DFT results

Formula, Space group, Theory, Remark, E_form [eV atom⁻¹]
HgSbAs, "C2/m, #12", SevenNet-0 (machine-learned potential), doubtful: it includes the strain energy of another functional's geometry, 0.1